Computed values

With PET-OMat-S (machine-learned potential), we obtain for substitutional gallium on the germanium site in triclinic Bi1 Ge1 Te3 in #2 (substitution level 1/6) a substitutional energy of -0.32 eV.
Calculations on substitutional tantalum on the thorium site in rhombohedral Fe17 H3 Th2 in #166 (substitution level 1/4) with PET-OMat-S (machine-learned potential) yield a substitutional energy of 1.77 eV.
With PBEsol, we obtain for substitutional fluorine on the chlorine site in tetragonal Cl2 Cu2 O5 Te2 in #81 (substitution level 1/8) (remark: not the ground state) a substitutional energy of -1.31 eV.
With HSE06, we obtain for Sn substituting for Pt in Pt3Bi2Se2 in I213 (1 in 12) (remark: doubtful: it includes the strain energy of another functional's geometry) a substitutional energy of 1.81 eV.
Calculations on substitutional tin on the hafnium site in trigonal Ba3 Hf2 O9 Sc1 in #164 (substitution level 1/4) with PET-OMAD-S (machine-learned potential) yield a substitutional energy of 5.55 eV.
Calculations on substitutional arsenic on the aluminum site (site 3 of 3) in h-TiAl2 (substitution level 1/24) with r2SCAN yield a substitutional energy of 0.11 eV.
With vdW-DF3-opt2, we obtain for substitutional bromine on the tellurium site (2-fold site) in a sheet of germanium telluride (substitution level 1/16) (remark: doubtful: it includes the strain energy of another functional's geometry) a substitutional energy of -0.46 eV.
Calculations on Pt substituting for Rh in Heusler Rh2CuSn in Fm-3m (1 in 16) with PET-OMat-S (machine-learned potential) yield a substitutional energy of 0.00 eV.
With r2SCAN+rVV10, we obtain for Zr substituting for Fe in L12 FePt3 in Pm-3m (1 in 8) (remark: not the ground state; doubtful: it includes the strain energy of another functional's geometry) a substitutional energy of -3.24 eV.
With r2SCAN, we obtain for substitutional sodium on the magnesium site in tetragonal Mg2 O4 Zr1 in #141 (substitution level 1/8) a substitutional energy of 4.93 eV.
With PBEsol, we obtain for substitutional fluorine on the oxygen site (3-fold site) in β-cobalt sulfate (substitution level 1/32) (remark: not the ground state) a substitutional energy of 0.85 eV.
Calculations on substitutional vanadium on the zinc site (site 3 of 3) in α-zinc phosphide (substitution level 1/24) with MACE-MPA-0 (machine-learned potential) yield a substitutional energy of 0.25 eV.
Calculations on substitutional vanadium on the scandium site in monoclinic wolframite scandium niobate (substitution level 1/4) with HSE06 yield a substitutional energy of 2.74 eV.
With PBEsol, we obtain for substitutional indium on the aluminum site (next to 3 Ag and 9 Al) in trigonal Ag1 Al2 Cu1 in #156 (substitution level 1/18) a substitutional energy of 0.70 eV.
Calculations on Al substituting for Ga (4-fold site) in SrRh2Ga2 in Cmme (1 in 12) with r2SCAN yield a substitutional energy of -0.17 eV.
With LDA, we obtain for substitutional tungsten on the gallium site in D019 Mn3Ga (substitution level 1/6) (remark: not the ground state; doubtful: it includes the strain energy of another functional's geometry) a substitutional energy of 1.12 eV.